DFT results

With DFT (r2SCAN), we obtain for Ca2AlGe3 (Pnma, no. 62) a ΔHf of -0.57 eV per atom.

Calculations on Lu4(Te4O10)(SO4)4 (P-1) with DFT (r2SCAN) yield a me* of 1.30 m_0.

Calculations on La2Fe2O7 (Fd-3m, no. 227) with r²SCAN+U yield an interband ε2 at 3 eV of 5.8 and an interband ε2 at 5 eV of 2.2.

Calculations on Y8Ag2Zn (C2/m, no. 12) with DFT (r2SCAN) yield an asymptotic Curie temperature of 59 K.